α-quartz SiO2 (P3221), Zr on Si's site next to a vacancy of O, charge +2; DFT-r2SCAN; Bader charge of one O atom 2.4 Å from the defect center -1.38 e; q_Bader(O) for one atom 2.7 Å from the defect center (lower of 2 distinct values at this distance) -1.60 e; Bader charge of one O atom 2.7 Å from the defect center (higher value of the 2 types at that distance) -1.40 e; Bader charge of one Si atom 2.9 Å from the defect center 3.21 e; Bader charge of one O atom 2.9 Å from the defect center -1.60 e; Bader charge of one O atom 3.0 Å from the defect center -1.40 e